[r²SCAN] Co1 Pa2 S6 in P2_1/c, monoclinic: average spin moment per Co atom including induced moments = 1 μB
[r²SCAN] Co3 Cr1 Se4 in P-43m, cubic: average spin moment per Co atom including induced moments = 2.31 μB, average spin moment per Cr atom including induced moments = 2.72 μB
[r²SCAN] ZrTiSn in P4/nmm: average spin moment per Ti atom including induced moments = 1.05 μB
[r2SCAN+U] Li6CrBr8 in I4/mmm: average spin moment per Cr atom including induced moments = 4 μB
[r²SCAN] C2 Cr2 La1 in Fddd, orthorhombic (remark: With all its spins parallel, the crystal lies 33 meV per spin above this order in r2SCAN, which is far more than in the model. So its spins don't follow the model, and none of these values can be relied on): average spin moment per Cr atom including induced moments = 1.94 μB
[r2SCAN+U] Fr2 Li1 Mn1 O4 in Cmc2_1, orthorhombic: average spin moment per Mn atom including induced moments = 2 μB
[r²SCAN] TiAu in P4/mmm: average spin moment per Ti atom including induced moments = 1.06 μB
[r²SCAN] Cr3 Pt1 V4 in P4/mmm, tetragonal: average spin moment per V atom including induced moments = 1.37 μB
[r2SCAN+rVV10] NiNF in P-3m1: average spin moment per Ni atom including induced moments = 1 μB
[r²SCAN] AgCdF4 in I4/mcm: average spin moment per Ag atom including induced moments = 1 μB
[r2SCAN+U+rVV10] I4 Li1 Mn1 Tl1 in I-4, tetragonal: average spin moment per Mn atom including induced moments = 5 μB
[r²SCAN] Ni4 Pt1 Y1 in F-43m, cubic: average spin moment per Ni atom including induced moments = 0.50 μB